Computed values

Crystal & Space group & Case & Method & Remark & HSE06-calculated ionization energy (IE) [eV] & E$_{vac}$ − E$_{C}$ (HSE06) [eV] \\
\hline
(001) double perovskite WCaSr$_{2}$O$_{6}$ surface & No. 14 & against: GaN & HSE06, as a correction to r2SCAN & from the mean of two faces 1.3 eV apart; about 1.7 eV more on a face of like energy & 6.15 & 1.45 \\
(10$\bar{1}$0) wurtzite magnesium telluride surface & - & atoms: as cut & HSE06, as a correction to r2SCAN & - & 5.49 & 2.18 \\